First-principles data

With r2SCAN+D3(BJ)-ATM, we obtain for the (10$\bar{1}$1) surface of Y$_{4}$Ir$_{2}$Pd (space group R$\bar{3}$m, #166) (slab thickness = 4.1 Å) a WF of 2.35 eV. Calculations on the (110) surface of Ca$_{3}$Pd$_{2}$As$_{4}$ (space group C2/m, #12) (slab thickness = 8.1 Å) with PBEsol yield a WF of 3.70 eV.